Relaxed structures from a DFT study of interstitial H near the interface of SiO2 on relaxed Si0.25Ge0.75(001)

They can include metastable forms and reference structures, such as a clean host or a free molecule. Learned potentials proposed many of the starting structures, and made any amorphous part.

A periodic cell (Ge140H9O144Si132, charge +1), relaxed in HSE06:
425
Lattice="11.2212 11.2212 0 -11.2212 11.2212 0 0.0683 0.5976 30.4881" pbc="T T T"
O -0.641 5.57 0.104
O -0.64 16.794 0.11
O -0.074 0.307 0.364
O -0.074 11.521 0.359
Ge 1.678 7.412 0.476
O -5.827 9.29 0.454
O 5.395 9.288 0.456
O -7.624 11.106 0.458
O 3.599 11.103 0.456
Ge -4.535 12.389 0.489
Ge 6.687 12.388 0.49
Ge 1.68 18.636 0.474
Si 4.804 4.816 0.719
Si -4.521 6.373 0.726
Si 4.81 16.037 0.713
Si -4.526 17.593 0.734
Si 0.982 1.476 0.799
Si -1.127 10.354 0.814
Si 10.094 10.364 0.822
Si 0.984 12.689 0.793
Si -1.573 4.495 0.884
Si -1.571 15.715 0.885
Si -5.318 8.364 1.707
Si 5.894 8.363 1.714
Si -8.45 11.595 1.814
Si 2.772 11.587 1.813
Ge 2.909 5.806 1.865
Ge -5.544 14.148 1.921
Ge 5.682 14.148 1.92
Ge 2.916 17.027 1.858
Ge 0.108 8.629 1.953
Ge -2.87 11.396 2.011
Ge 8.353 11.407 2.021
Ge 0.113 19.856 1.952
Ge -0.153 3.036 2.095
Ge -0.152 14.249 2.088
Ge -2.892 5.746 2.321
Ge -2.893 16.964 2.324
Ge 1.465 4.399 3.328
Ge -6.909 7.261 3.258
Ge 4.293 7.266 3.271
Ge -4.154 9.812 3.314
Ge 7.065 9.815 3.312
Ge -9.63 10.02 3.304
Ge 1.591 10.013 3.304
Ge -7.047 12.83 3.324
Ge 4.177 12.827 3.319
Ge 1.475 15.61 3.314
Ge -1.354 7.272 3.419
Ge -1.349 18.492 3.411
Ge -1.507 1.604 3.501
Ge -1.503 12.805 3.486
Ge -4.198 15.405 3.576
Ge 7.027 15.405 3.574
Ge 0.049 0.144 4.728
Si -8.276 8.624 4.72
Si 2.917 8.617 4.745
Ge -5.624 11.306 4.674
Ge 5.599 11.304 4.674
Ge 0.047 11.351 4.726
Si 2.835 3.007 4.759
Ge -5.638 5.75 4.769
Ge 5.571 5.747 4.769
Ge 0.037 5.781 4.77
Si -2.736 8.608 4.828
Si 8.489 8.609 4.817
Si 2.839 14.223 4.756
Ge 0.046 16.994 4.75
Si -2.774 2.938 4.985
Si -2.778 14.132 4.961
Ge 1.44 1.595 6.132
Ge -4.153 7.162 6.139
Ge 1.476 7.222 6.121
Ge 7.059 7.176 6.124
Si -6.979 9.974 6.146
Si 4.238 9.974 6.142
Si 9.861 9.988 6.147
Ge 1.446 12.803 6.12
Ge 1.526 18.422 6.074
Si -1.355 4.382 6.195
Si 4.183 4.371 6.164
Si -1.353 9.982 6.158
Ge -4.22 12.7 6.185
Ge 7.004 12.703 6.18
Si -1.338 15.559 6.152
Si 4.196 15.584 6.154
Ge -5.58 8.596 7.533
Ge 5.623 8.585 7.538
Ge -8.365 11.381 7.541
Ge 2.854 11.37 7.544
Ge -5.631 14.183 7.544
Ge 5.601 14.185 7.546
Ge -2.798 16.908 7.503
Ge 0.113 19.855 7.483
Ge 0.036 2.989 7.567
Ge -2.754 5.763 7.577
Ge 2.824 5.77 7.561
Ge 0.03 8.597 7.559
Ge -2.748 11.338 7.574
Ge 8.486 11.354 7.578
Ge 0.038 14.186 7.561
Ge 2.85 16.988 7.556
Ge -1.107 18.144 8.723
Ge -1.379 1.594 8.993
Ge 1.444 4.362 9.006
Ge -6.985 7.199 8.971
Ge -1.389 7.201 9.004
Ge 4.211 7.201 8.976
Ge -4.157 9.948 8.994
Ge -9.748 9.98 9.013
Ge 1.457 9.972 8.998
Ge 7.01 10.003 8.971
Ge -7.014 12.807 9.012
Ge -1.377 12.791 8.988
Ge 4.203 12.81 9
Ge -4.172 15.538 8.999
Ge 1.486 15.541 8.981
Ge 7.057 15.555 8.983
H -2.064 19.098 9.747
Si -2.751 2.976 10.395
Ge -0.001 5.745 10.403
Si -8.348 8.584 10.394
Si -2.786 8.587 10.402
Si 2.852 8.588 10.401
Ge -5.572 11.38 10.395
Ge 0.031 11.377 10.415
Ge 5.622 11.409 10.418
Si -8.377 14.219 10.407
Si -2.748 14.176 10.388
Si 2.861 14.203 10.416
Ge 0.074 16.892 10.438
Ge -5.62 16.981 10.37
Ge 5.619 16.979 10.377
Ge 0.028 22.616 10.409
Si 8.22 8.796 10.616
Si -1.411 9.965 11.738
Si -1.397 4.337 11.78
Ge -4.191 7.183 11.777
Ge 1.451 7.157 11.766
Ge 6.96 7.165 11.844
Si -6.973 9.969 11.75
Si 4.229 9.973 11.757
Si 9.824 10.032 11.803
Ge -9.759 12.84 11.81
Ge -4.139 12.815 11.797
Ge 1.454 12.836 11.806
Ge 7.079 12.838 11.804
Si -1.41 15.542 11.779
Si -7.007 15.593 11.77
Si 4.217 15.6 11.768
Ge 1.466 18.393 11.767
Ge -0.04 8.551 13.093
Ge -8.306 11.387 13.149
Ge -0.044 19.767 13.1
Ge 0.017 3.02 13.23
Ge -2.796 5.727 13.153
Ge 2.827 5.719 13.215
Ge -5.636 8.579 13.194
Ge 5.542 8.598 13.237
Ge -2.73 11.363 13.188
Ge 2.904 11.394 13.159
Ge 8.473 11.408 13.234
Ge 0.016 14.236 13.233
Ge -5.565 14.28 13.164
Ge 5.652 14.293 13.177
Ge -2.791 16.947 13.161
Ge 2.83 16.94 13.218
Ge 1.393 9.963 14.424
Ge 1.4 21.186 14.418
Ge -1.385 7.096 14.556
Ge -4.131 9.92 14.58
Ge 7.082 9.927 14.599
Ge -6.88 12.829 14.581
Ge -1.384 12.822 14.646
Ge 4.338 12.833 14.585
Ge -1.386 18.317 14.565
Ge 4.134 18.426 14.644
Ge 1.45 4.348 14.739
Ge 4.108 7.198 14.668
Ge 9.847 12.848 14.671
Ge 1.448 15.57 14.737
Ge -4.224 15.68 14.69
Ge 7.001 15.693 14.695
Si -2.715 8.527 15.937
Si 2.643 8.615 15.945
Si -2.715 19.75 15.944
Si 2.653 19.83 15.931
Ge 0.092 11.35 15.953
Ge -5.46 11.369 15.995
Ge 5.754 11.379 16.01
Si -8.326 14.098 16.047
Si 2.893 14.102 16.049
Si -2.794 14.244 16
Si 8.425 14.26 16.015
Ge 0.097 22.571 15.952
Ge 0.011 5.824 16.143
Ge 5.564 5.929 16.149
Ge 0.012 17.041 16.145
Ge 5.564 17.157 16.151
Ge -7.446 10.382 17.033
Ge 3.767 10.389 17.044
Si -0.918 9.522 17.11
Si -9.167 12.092 17.125
Si 2.046 12.098 17.127
Si -0.911 20.743 17.109
Si 0.811 7.845 17.27
Si -4.012 12.779 17.349
Si 0.82 19.063 17.264
Si -4.16 7.395 17.439
Si 7.06 7.387 17.439
Si 7.211 12.787 17.355
Si -6.952 15.524 17.388
Si 4.268 15.529 17.389
Ge -1.31 4.218 17.509
Ge -1.312 15.426 17.5
H -0.293 3.168 17.977
H -0.289 14.382 17.97
O -2.809 12.144 18.298
O 8.412 12.143 18.301
O -3.466 6.282 18.386
O -3.469 17.49 18.381
O 3.297 5.086 18.495
O 6.496 8.545 18.467
O -4.723 8.555 18.466
H -7.247 10.024 18.502
H 3.967 10.034 18.514
Si -5.678 13.896 18.547
O 3.298 16.306 18.502
O -1.341 9.96 18.64
Si 5.541 13.9 18.55
O -1.335 21.183 18.638
O -9.36 12.04 18.78
O 1.853 12.053 18.782
O 1.005 7.723 18.916
O 1.011 18.939 18.91
O -6.866 12.842 18.969
O 4.352 12.845 18.965
Si -2.336 5.512 19.243
Si -2.335 16.724 19.236
Si -2.216 11.098 19.383
Si 9.006 11.095 19.382
O 0.9 5.241 19.653
Si -8.299 12.824 19.72
Si 2.923 12.825 19.723
O 0.899 16.457 19.654
O 2.271 3.058 19.839
Si 2.385 4.639 19.759
O -1.277 6.613 19.8
Si 2.387 15.861 19.767
O -1.276 17.831 19.783
O 2.281 14.281 19.861
O -5.002 14.402 19.924
O 6.209 14.405 19.932
Si 0.325 6.718 19.987
Si -4.566 9.171 19.958
Si 6.655 9.163 19.958
O -3.515 10.39 20.042
O 7.707 10.381 20.037
Si 0.324 17.936 19.98
O -3.074 4.829 20.517
O -6.01 9.703 20.488
O 5.21 9.695 20.487
O -1.25 11.843 20.467
O 9.969 11.84 20.47
O -3.068 16.046 20.517
O -4.076 8.023 21.004
O 7.145 8.017 21.007
Si -4.511 15.485 20.995
Si 6.706 15.491 20.998
O -5.633 16.645 21.059
O 5.585 16.652 21.059
O 2.997 5.129 21.156
O -8.039 12.242 21.185
O 3.189 12.229 21.181
O 2.992 16.364 21.162
O 3.979 7.517 21.273
O 3.98 18.747 21.274
O 0.676 7.161 21.491
O 0.668 18.382 21.486
Si 4.228 5.983 21.711
Si -6.797 9.009 21.732
Si 4.422 9 21.731
Si 4.227 17.214 21.713
Si -0.653 11.474 21.94
Si 10.564 11.475 21.943
O -8.088 9.849 22.189
O 3.131 9.84 22.189
O -1.15 9.959 22.162
O -10.269 11.47 22.181
O 0.956 11.469 22.18
O -1.154 21.182 22.17
Si -8.663 11.36 22.373
Si 2.562 11.353 22.372
O -4.364 14.712 22.389
O 6.857 14.72 22.392
Si -4.287 8.011 22.613
Si 6.933 8.008 22.615
O -5.682 8.807 22.915
O 5.537 8.802 22.915
O -1.31 12.465 23.024
O 9.908 12.467 23.026
Si 0.505 6.91 23.074
Si 0.504 18.131 23.07
O -4.325 6.498 23.162
O -4.327 17.717 23.164
O 4.209 5.837 23.317
O 4.215 17.068 23.32
O -0.199 5.492 23.378
O -3.076 8.704 23.37
O 8.143 8.702 23.374
O -0.196 16.711 23.379
Si -1.553 9.154 23.489
Si -1.556 20.374 23.495
O -0.479 7.998 23.718
O -0.48 19.218 23.717
O 1.923 7.005 23.822
O -8.121 11.876 23.807
O 3.105 11.87 23.804
O 1.925 18.227 23.814
Si -4.643 14.272 23.91
Si 6.576 14.277 23.912
O -6.012 13.44 24.054
O 5.206 13.447 24.053
O -1.343 3.457 24.359
O -3.486 13.243 24.356
Si -1.878 13.181 24.351
O 7.73 13.246 24.358
Si 9.338 13.183 24.353
O -1.337 14.676 24.359
Si 3.205 6.31 24.496
Si 3.205 17.534 24.496
Si -1.081 4.999 24.638
Si -1.079 16.219 24.639
Si -4.048 5.93 24.656
Si -4.048 17.147 24.657
O -2.45 5.834 24.828
O -1.543 10.082 24.771
O -4.659 15.647 24.786
O 6.561 15.652 24.788
O -2.449 17.051 24.826
O -1.545 21.295 24.782
Si -7.128 12.603 24.863
Si 4.093 12.604 24.861
O 2.803 16.236 25.349
O 2.802 5.014 25.352
O 3.937 7.386 25.445
O 3.932 18.611 25.449
O -4.693 6.993 25.706
O 6.53 6.987 25.71
O -1.4 12.443 25.711
O 9.815 12.443 25.711
O -8.011 13.666 25.686
O 3.205 13.665 25.682
O -6.461 11.578 25.941
O 4.765 11.584 25.941
O -0.247 5.161 26.003
Si -0.987 10.911 25.994
Si 10.229 10.913 26
O -0.248 16.382 26.006
O 0.625 10.775 26.103
O 0.62 22.001 26.111
Si 3.229 3.878 26.403
Si -6.026 7.595 26.438
Si 5.197 7.595 26.437
Si 3.227 15.098 26.4
O -5.993 9.159 26.866
O 5.229 9.161 26.859
O -6.56 15.419 27.073
O 4.66 15.414 27.07
Si -6.707 10.582 27.207
Si 4.518 10.584 27.205
O -1.63 10.293 27.344
O 9.586 10.301 27.353
O -8.312 10.428 27.368
O 2.913 10.435 27.365
Si -9.791 11.024 27.494
Si 1.431 11.024 27.487
O 2.197 3.839 27.618
Si -0.483 5.075 27.586
O 2.194 15.061 27.614
Si -0.486 16.3 27.589
O 5.016 6.718 27.786
O -9.883 12.595 27.805
O 1.329 12.596 27.795
O 5.019 17.934 27.784
O -1.984 5.579 27.947
O -1.986 16.805 27.951
O -0.27 3.552 28.134
O -0.272 14.778 28.14
Si -5.977 16.392 28.214
Si 5.246 16.386 28.21
O 0.59 6.082 28.274
O -4.417 15.985 28.341
O 6.807 15.98 28.336
O 0.586 17.311 28.276
Si 1.184 2.862 28.377
Si 1.182 14.083 28.374
O -6.181 11.162 28.647
O 5.046 11.159 28.646
Si -0.909 9.745 28.679
O 0.647 10.224 28.657
Si -0.914 20.973 28.688
O 0.644 21.448 28.665
O -0.865 8.149 28.851
O -0.872 19.376 28.861
Si -3.142 5.429 29.058
Si -3.144 16.656 29.062
Si 0.185 7.075 29.489
Si 0.181 18.301 29.492
O 4.532 16.195 29.648
O -3.675 6.826 29.733
H -3.781 13.548 29.736
H 7.445 13.542 29.737
O -6.694 16.201 29.651
O -3.68 18.051 29.741
O 1.562 2.833 29.941
O -1.712 10.374 29.924
O 9.506 10.382 29.933
O 1.566 14.045 29.935
O -2.543 4.477 30.245
O -2.544 15.702 30.248
Si -6.111 11.329 30.28
Si 5.113 11.326 30.279
H 2.756 9.028 30.436
H 2.757 20.253 30.432

A periodic cell (Ge140H9O144Si132, net moment 1 μB), relaxed in HSE06:
425
Lattice="11.2212 11.2212 0 -11.2212 11.2212 0 0.0683 0.5976 30.4881" pbc="T T T"
O -0.646 5.567 0.1
O -0.644 16.789 0.105
O -0.074 0.305 0.362
O -5.826 9.286 0.449
O -0.071 11.513 0.354
Ge 1.68 7.406 0.481
O 5.398 9.282 0.455
O -7.625 11.103 0.457
O 3.6 11.098 0.457
Ge -4.536 12.386 0.489
Ge 6.69 12.384 0.495
Ge 1.681 18.633 0.481
Si -4.517 6.369 0.724
Si -6.413 16.036 0.722
Si 4.814 16.034 0.714
Si -4.522 17.591 0.74
Si 0.983 1.472 0.803
Si -1.124 10.346 0.814
Si 10.097 10.361 0.826
Si 0.985 12.681 0.795
Si -1.571 4.49 0.887
Si -1.57 15.71 0.889
Si -5.309 8.36 1.7
Si 5.897 8.361 1.719
Si -8.45 11.59 1.817
Si 2.773 11.582 1.818
Ge 2.914 5.803 1.871
Ge -5.541 14.146 1.925
Ge 5.682 14.145 1.924
Ge 2.92 17.022 1.86
Ge 0.112 8.625 1.958
Ge -2.869 11.386 2.003
Ge 8.355 11.403 2.027
Ge 0.113 19.854 1.958
Ge -0.151 3.033 2.098
Ge -0.149 14.244 2.087
Ge -2.892 5.741 2.324
Ge -2.889 16.961 2.328
Ge -6.894 7.258 3.247
Ge 1.468 4.396 3.332
Ge 4.299 7.263 3.275
Ge -4.153 9.808 3.313
Ge 7.068 9.811 3.318
Ge -9.623 10.016 3.307
Ge 1.595 10.008 3.308
Ge -7.046 12.827 3.325
Ge 4.178 12.822 3.324
Ge 1.475 15.608 3.316
Ge -1.352 7.266 3.422
Ge -1.346 18.488 3.42
Ge -1.502 1.599 3.506
Ge -1.502 12.792 3.475
Ge -4.194 15.4 3.58
Ge 7.031 15.398 3.579
Ge 0.05 0.136 4.734
Si -8.258 8.616 4.708
Ge -5.621 11.304 4.676
Ge 0.049 11.349 4.726
Ge 5.602 11.301 4.681
Si 2.837 3.004 4.763
Ge -5.635 5.746 4.769
Ge 5.579 5.748 4.776
Ge 0.04 5.778 4.775
Si -2.735 8.606 4.828
Si 2.923 8.614 4.751
Si 8.49 8.604 4.825
Si 2.84 14.22 4.757
Ge 0.051 16.991 4.758
Si -2.772 2.931 4.99
Si -2.768 14.118 4.951
Ge 1.441 1.591 6.134
Ge -4.153 7.16 6.141
Ge 1.479 7.219 6.125
Si -6.978 9.972 6.142
Si 4.244 9.968 6.149
Ge 1.446 12.801 6.123
Si -1.341 15.548 6.144
Ge -4.151 18.387 6.139
Ge 1.542 18.426 6.061
Si -1.354 4.377 6.199
Si 4.186 4.37 6.165
Si -1.352 9.98 6.158
Ge -4.217 12.701 6.183
Ge 7.01 12.694 6.19
Si 4.197 15.583 6.155
Si -1.35 21.197 6.156
Ge -5.582 8.594 7.534
Ge 5.639 8.589 7.546
Ge -8.367 11.373 7.543
Ge 2.857 11.372 7.543
Ge -5.624 14.188 7.548
Ge 5.6 14.18 7.546
Ge -2.762 16.902 7.493
Ge 0.121 19.819 7.468
Ge 0.034 2.982 7.571
Ge -2.754 5.76 7.579
Ge 2.829 5.77 7.565
Ge 0.031 8.597 7.559
Ge -2.747 11.339 7.574
Ge 8.483 11.333 7.588
Ge 0.04 14.191 7.559
Ge 2.845 16.984 7.553
Ge -1.12 18.166 8.715
Ge -1.381 1.584 8.995
Ge 1.444 4.36 9.005
Ge -6.992 7.198 8.969
Ge -1.388 7.2 9.004
Ge 4.219 7.203 8.977
Ge -4.159 9.949 8.993
Ge -9.764 9.968 9
Ge 1.459 9.973 8.998
Ge 7.005 10.006 9.001
Ge -7.015 12.808 9.007
Ge -1.377 12.796 8.986
Ge 4.198 12.814 9.005
Ge 1.484 15.542 8.988
Ge -4.161 15.555 8.988
Ge 7.055 15.552 8.983
H -2.09 19.135 9.743
Ge -0.001 5.745 10.404
Si -8.359 8.585 10.39
Si -2.787 8.588 10.4
Si 2.854 8.589 10.401
Ge -5.575 11.382 10.394
Ge 0.03 11.381 10.412
Ge 5.616 11.414 10.41
Si -8.379 14.218 10.409
Si -2.749 14.186 10.383
Si 2.86 14.206 10.409
Si 8.468 14.194 10.395
Ge 0.063 16.902 10.395
Ge -5.61 16.987 10.375
Ge 5.615 16.978 10.374
Ge 0.017 22.6 10.414
Si 8.175 8.834 10.675
Si -6.98 9.969 11.744
Si -1.411 9.968 11.735
Si -1.399 4.336 11.779
Ge -4.195 7.184 11.773
Ge 1.452 7.158 11.764
Si 4.232 9.975 11.756
Si 9.792 10.043 11.816
Ge -9.768 12.835 11.803
Ge -4.14 12.822 11.79
Ge 1.454 12.841 11.803
Ge 7.076 12.833 11.804
Si -7.008 15.599 11.766
Si -1.406 15.561 11.763
Si 4.212 15.601 11.765
Ge 1.446 18.39 11.75
Ge 6.945 7.187 11.855
Ge -0.04 8.553 13.09
Ge -8.313 11.388 13.145
Ge -2.8 16.955 13.147
Ge -0.054 19.776 13.086
Ge 0.014 3.02 13.231
Ge -2.799 5.729 13.15
Ge 2.828 5.723 13.216
Ge -5.641 8.582 13.187
Ge 5.528 8.594 13.246
Ge -2.734 11.368 13.182
Ge 2.901 11.395 13.155
Ge 8.479 11.423 13.245
Ge 0.009 14.246 13.22
Ge -5.567 14.284 13.16
Ge 5.65 14.295 13.171
Ge 2.821 16.948 13.205
Ge 1.39 9.966 14.424
Ge 1.39 21.187 14.414
Ge -1.388 7.1 14.552
Ge -4.136 9.924 14.572
Ge 7.079 9.931 14.589
Ge -6.885 12.832 14.574
Ge -1.386 12.83 14.636
Ge 4.335 12.836 14.58
Ge -1.392 18.322 14.554
Ge 4.125 18.43 14.637
Ge 1.448 4.352 14.734
Ge 4.093 7.209 14.679
Ge 9.838 12.865 14.684
Ge 1.444 15.576 14.726
Ge -4.226 15.688 14.684
Ge 6.995 15.697 14.694
Si -2.721 8.532 15.931
Ge 0.085 11.356 15.948
Si -2.72 19.754 15.938
Si 2.648 19.835 15.926
Ge 0.092 22.577 15.949
Si 2.631 8.618 15.955
Ge -5.464 11.373 15.989
Ge 5.752 11.38 16.005
Si -8.329 14.101 16.042
Si 2.886 14.108 16.041
Si -2.8 14.248 15.993
Si 8.422 14.276 16.024
Ge 0.009 5.831 16.141
Ge 5.557 5.933 16.145
Ge 0.006 17.047 16.133
Ge 5.556 17.163 16.146
Ge -7.449 10.386 17.029
Ge 3.761 10.396 17.043
Si -0.926 9.528 17.104
Si -9.17 12.093 17.12
Si 2.04 12.105 17.121
Si -0.915 20.746 17.103
Si 0.801 7.853 17.272
Si -4.016 12.783 17.342
Si 0.816 19.065 17.259
Si -4.165 7.401 17.433
Si 7.057 7.389 17.432
Si 7.207 12.79 17.35
Si -6.956 15.527 17.383
Si 4.262 15.532 17.382
Ge -1.315 4.231 17.513
Ge -1.316 15.432 17.489
H -0.302 3.181 17.99
H -0.294 14.39 17.968
O 8.404 12.147 18.304
O -2.818 12.151 18.302
O -3.47 6.297 18.391
O -3.474 17.496 18.382
O 3.293 5.081 18.498
O 6.492 8.546 18.466
O -4.728 8.564 18.462
H -7.249 10.03 18.499
H 3.957 10.05 18.516
Si -5.683 13.899 18.54
Si 5.538 13.905 18.54
O 3.293 16.299 18.506
O -1.349 9.966 18.637
O -1.338 21.186 18.635
O -9.365 12.045 18.777
O 1.846 12.064 18.778
O 0.997 7.73 18.919
O 1.006 18.938 18.907
O -6.872 12.849 18.969
O 4.346 12.855 18.963
Si -2.34 5.523 19.243
Si -2.338 16.725 19.228
Si -2.221 11.103 19.38
Si 9.003 11.096 19.378
O 0.897 5.246 19.66
Si -8.304 12.827 19.716
Si 2.919 12.827 19.72
O 0.894 16.456 19.656
Si 2.381 4.639 19.762
O -1.281 6.62 19.813
Si 2.381 15.86 19.77
O -1.28 17.83 19.784
O 2.262 3.059 19.852
O 2.276 14.281 19.884
O -5.006 14.4 19.922
O 6.205 14.41 19.924
Si 0.321 6.723 19.989
Si -4.568 9.175 19.954
Si 6.655 9.163 19.955
O -3.517 10.393 20.046
O 7.707 10.38 20.039
Si 0.32 17.936 19.977
O -3.078 4.835 20.517
O -6.012 9.707 20.489
O 5.211 9.695 20.49
O -1.252 11.845 20.467
O 9.967 11.839 20.468
O -3.069 16.045 20.511
O -4.081 8.024 21
O 7.145 8.016 21.005
Si -4.51 15.483 20.99
Si 6.702 15.492 20.991
O -5.633 16.642 21.061
O 5.579 16.652 21.059
O 2.995 5.131 21.158
O -8.041 12.238 21.179
O 3.192 12.217 21.173
O 2.983 16.374 21.164
O 3.982 7.515 21.274
O 3.981 18.75 21.277
O 0.678 7.168 21.494
O 0.663 18.384 21.485
Si 4.228 5.982 21.712
Si -6.796 9.012 21.733
Si 4.425 8.999 21.732
Si 4.224 17.216 21.713
Si -0.651 11.475 21.936
Si 10.564 11.474 21.939
O -8.087 9.849 22.195
O 3.133 9.836 22.195
O -1.147 9.96 22.163
O -10.269 11.467 22.181
O 0.958 11.467 22.177
O -1.155 21.182 22.171
Si -8.662 11.36 22.371
Si 2.564 11.35 22.368
O -4.359 14.711 22.386
O 6.855 14.718 22.386
Si -4.286 8.011 22.608
Si 6.935 8.005 22.613
O -5.679 8.809 22.916
O 5.54 8.8 22.917
O -1.303 12.467 23.023
O 9.911 12.468 23.024
Si 0.507 6.915 23.076
Si 0.504 18.133 23.069
O -4.324 6.499 23.159
O -4.325 17.714 23.163
O 4.211 5.838 23.32
O 4.214 17.068 23.32
O -0.198 5.497 23.38
O -3.071 8.699 23.365
O 8.146 8.696 23.373
O -0.196 16.715 23.383
Si -1.552 9.156 23.489
Si -1.555 20.375 23.495
O -0.474 8.005 23.724
O -0.476 19.223 23.72
O 1.925 7.006 23.825
O -8.122 11.881 23.805
O 3.107 11.872 23.801
O 1.925 18.228 23.814
Si -4.639 14.27 23.906
Si 6.578 14.277 23.905
O -6.006 13.436 24.051
O 5.21 13.443 24.05
O -1.339 3.458 24.357
O -3.483 13.241 24.354
Si -1.874 13.181 24.35
O 7.733 13.248 24.354
Si 9.341 13.183 24.351
O -1.338 14.678 24.357
Si 3.207 6.31 24.499
Si 3.204 17.534 24.497
Si -1.079 5 24.64
Si -1.078 16.22 24.642
Si -4.048 5.929 24.653
Si -4.047 17.145 24.657
O -2.45 5.833 24.828
O -1.552 10.087 24.77
O -4.655 15.644 24.784
O 6.562 15.651 24.783
O -2.448 17.052 24.829
O -1.55 21.298 24.782
Si -7.126 12.604 24.861
Si 4.095 12.604 24.859
O 2.799 16.236 25.35
O 2.801 5.016 25.356
O 3.938 7.387 25.449
O 3.931 18.609 25.452
O -4.694 6.991 25.704
O 6.53 6.985 25.709
O -1.395 12.445 25.71
O 9.816 12.443 25.71
O -8.004 13.671 25.683
O 3.209 13.668 25.678
O -6.461 11.577 25.939
O 4.767 11.584 25.94
O -0.244 5.16 26.003
Si -0.986 10.911 25.993
Si 10.229 10.912 26.001
O -0.247 16.379 26.009
O 0.626 10.77 26.098
O 0.62 21.999 26.109
Si 3.234 3.88 26.406
Si -6.025 7.593 26.439
Si 5.199 7.595 26.438
Si 3.229 15.099 26.4
O -5.99 9.159 26.863
O 5.234 9.162 26.857
O -6.556 15.425 27.072
O 4.663 15.418 27.066
Si -6.706 10.581 27.207
Si 4.521 10.585 27.206
O -1.627 10.293 27.343
O 9.588 10.301 27.355
O -8.311 10.422 27.361
O 2.916 10.433 27.358
Si -9.789 11.02 27.492
Si 1.434 11.022 27.482
O 2.204 3.835 27.622
Si -0.479 5.069 27.588
O 2.198 15.056 27.616
Si -0.483 16.298 27.594
O 5.022 6.721 27.789
O -9.874 12.592 27.8
O 1.33 12.595 27.785
O 5.024 17.933 27.785
O -1.98 5.569 27.947
O -1.984 16.801 27.953
O -0.265 3.544 28.13
O -0.267 14.775 28.142
Si -5.973 16.394 28.217
Si 5.251 16.384 28.211
O 0.595 6.073 28.277
O -4.413 15.985 28.341
O 6.811 15.975 28.333
O 0.589 17.309 28.277
Si 1.19 2.857 28.379
Si 1.186 14.078 28.375
O -6.184 11.161 28.646
O 5.046 11.157 28.648
Si -0.903 9.739 28.677
O 0.652 10.223 28.653
Si -0.911 20.97 28.69
O 0.646 21.447 28.663
O -0.854 8.143 28.839
O -0.867 19.374 28.857
Si -3.137 5.422 29.06
Si -3.142 16.654 29.067
Si 0.19 7.07 29.491
Si 0.185 18.299 29.496
O 4.536 16.19 29.646
O -3.669 6.82 29.731
H -3.787 13.542 29.732
H 7.444 13.534 29.737
O -6.691 16.202 29.651
O -3.678 18.049 29.743
O 1.564 2.827 29.941
O -1.706 10.362 29.923
O 9.509 10.379 29.935
O 1.572 14.032 29.933
O -2.54 4.47 30.247
O -2.544 15.697 30.25
Si -6.111 11.327 30.282
Si 5.116 11.322 30.284
H 2.754 9.021 30.431
H 2.754 20.248 30.428
